crystal & space group & case & theory & remark & result \\
\hline
reaction Pt(CH3)2(CO)2* → Pt(CH3)(CO)2* + CH3* on Si-terminated PtSi(011) (axes b < a < c) precovered with 5.7 I per nm² & - & slab cell with a surface area of 1.58 nm² & optB88-vdW//rev-vdW-DF2 & the same calculation in rev-vdW-DF2 missed its lab check on clean surfaces' barriers; the surface itself rearranges; the layer rearranges into a higher form than its reference, and a lower one may exist; it binds differently on the clean surface & energy of the transition state less that on the clean surface, both relative to the gas 2.29 eV \\
hydroxylated α-Al2O3(0001), with 15.3 bridging OH per nm² & - & band of the Al-O stretch of OH bonded to two Al (one mode per cell) at the reacting site after the step O-H* + O-SiMe2(NMe2)* → (O)2SiMe2* + HNMe2 (earlier: SiMe2(NMe2)2 binds at O-H and loses NMe2 as HNMe2), 1.4 nm² cell & r²SCAN+rVV10 & not checked against measurements; the product may have lower forms; less sure, as it couples to atoms that were held & infrared intensity (per cell, field normal to the surface) 19 km/mol \\
amorphous HfO2 on amorphous InGa3Zn2O8 & - & O atom (bonded to 1 Zn at 1.97 Å and 3 Hf at 2.00 to 2.58 Å; 3.6 Å from the defect's centre; 1.6 Å into the amorphous HfO2 from the interface) at an O vacancy (charge +2; 1.1 Å into the amorphous HfO2 from the interface) in a stack & r²SCAN ΔSCF on HSE06 geometries & atoms' shifts narrowly missed their lab check; one small model of the interface; includes a wider rearrangement of the stack & core-level O 1s binding-energy shift (relative to the mean line inside the amorphous HfO2 without the defect) 0.60 eV \\
zinc blende Zn0.67Mg0.33O with S on 8.33% of the anion sites & - & stress-free, one quasi-random Zn32Mg16O44S4 cell & r²SCAN+rVV10 & not checked against measurements & lattice constant a 4.606 Å \\
ruthenium interstitial in amorphous CaMgSi$_{2}$O$_{6}$ & - & q = +4, E$_{F}$ = E$_{g}$/2 above the VBM, average of the lowest-energy sites of all cells & DD-PBE0 on r²SCAN geometries & not checked against measurements; a learned potential made the glass & solution energy (against a free Ru atom) -0.83 eV \\
TiSi$_{2}$ & #63 & C49 structure with a < c < b, stretched along [010] under uniaxial stress & r²SCAN & - & shortest Ti-Si distance (among the unstrained crystal's neighbours, at the highest stress) 2.68 Å; longest Ti-Si distance (among the unstrained crystal's neighbours, at the highest stress) 3.31 Å; shortest Si-Si distance (among the unstrained crystal's neighbours, at the highest stress) 2.43 Å; longest Si-Si distance (among the unstrained crystal's neighbours, at the highest stress) 2.43 Å \\
Si$_{0.5}$Ge$_{0.5}$(100) terminated by Si(OH)–Ge(H) dimers, on alternate sides of the row & - & etch step (*GeH)(*Si)2Si(OH) + HBr(g) → (*Si)2SiBr(OH) + *GeH2 (HBr breaking the Si-Ge dimer bond), r(Si–O) 1.66 Å, r(Si–Si) 2.35 and 2.37 Å, r(Si–Ge) 2.47 Å in the initial state, 1.22 nm² cell & RPBE//r²SCAN+rVV10 & not checked against measurements; one random arrangement of the alloy & reaction energy (from the separated reactants to the product) -0.31 eV \\
HfC & #225 & diffusion of interstitial Cd & RPBE on r²SCAN geometries & not checked against measurements & migration barrier (in all three dimensions) 2.85 eV; solution energy at the highest saddle (against bulk Cd) 11.95 eV; energy of the true interstitial above the lowest form, where it takes a host atom's site 1.61 eV; migration barrier as a true interstitial, never resting on a host atom's site 1.24 eV \\